[r²SCAN] complex of chlorine with a Ge dangling bond (back-bonded to 2 Ge + 1 O) in the near-interface region of SiO2 on Ge(001), 0.6 Å on the germanium side of interface no. 1 (remark: one site in one model; the site was built around H, so may be tight; a lower structure may be missing; not checked against measurements): energy gain on capture of a free Cl atom (positive if bound) without change of the charge state 0 = 2.84 eV, dissociation energy to release a free Cl atom with the Fermi level at the VBM of Ge (positive if bound) = 2.65 eV, binding energy relative to an isolated Cl atom with the Fermi level at Ge midgap (positive = bound) = 2.52 eV, dissociation energy to release a free Cl atom with the Fermi level at the CBM of Ge (positive if bound) = 2.39 eV
[r²SCAN+rVV10] bare TiN(100) slab, reaction [C6H5N]H* + Mo(NtBu)2(NMe2)2 → [C6H5N]Mo(NtBu)2(NMe2)* + HNMe2 (Mo(NtBu)2(NMe2)2 = bis(tert-butylimido)bis(dimethylamido)molybdenum) at a full inhibitor layer of aniline (bound by aniline → C6H6N* + ½ H2; 4.5 per nm²), less one molecule per cell,, simulation cell cross-section 1.78 nm² (remark: not checked against measurements): ΔE_rxn (separated reactants → separated products) = 1.54 eV
[r²SCAN+rVV10] OH-terminated α-quartz SiO2(0001) (geminal silanols, 9.7 OH/nm²), etch step (*O)2SiF2 + HCl(g) + H2O(g) → (*O)SiClF2 + *OH + H2O(g) (HCl breaking the Si-O back bond, with H2O as the proton's relay), supercell cross-section 1.44 nm²: dipole moment change Δμz per cell (z pointing out of the surface, after minus before the step, any volatile product removed) = 0.04 e Å
[r²SCAN+rVV10] amorphous HfO2 with 6.7 F per nm², top Hf atom (originally bonded to 5 F and 1 O) carrying 2 H (the surface has 2 F fewer), 1.19 nm² cell (remark: one patch of a glass that a learned potential made; the surface is metastable, as it has a lower form): atomic charge of Hf from Bader analysis = 2.64 e, total Bader charge of the ligands = -1.17 e, outward movement of the Hf atom = -0.12 angstrom, smallest bond length linking the hafnium atom to the surface = 1.97 angstrom, number of surface bonds retained by the Hf atom = 3